DFT results

cubic WO₃ [Pm3̄m] by LDA → incompressibility 259 GPa; vs measured: WO3 (P21/c): bulk modulus 27 GPa
rhombohedral InP [R3̄m] by GFN1-xTB (tight binding) → incompressibility 50 GPa; vs measured: InP (cubic, F-43m): bulk modulus 71 GPa